Computed values

compound; case; functional; remark; Hf 4f binding-energy shift from gaseous HfF₄ (Fermi-level reference for the solid, vacuum-level reference for the gas) [eV]
monoclinic HfO2(001) between TiN(111) electrodes; "Hf atom (bonded to 4 O at 2.02 to 2.34 Å and 1 Ti at 2.87 Å; 2.6 Å into the monoclinic HfO2(001) from the electrode's outer plane) in a stack"; r2SCAN ΔSCF; "atoms' shifts narrowly missed their lab check; one small model of the interface; a final state screened by an electron from the metal, up to 1 eV under the poorly screened one; the oxide's binding energies are probably too high"; -9.72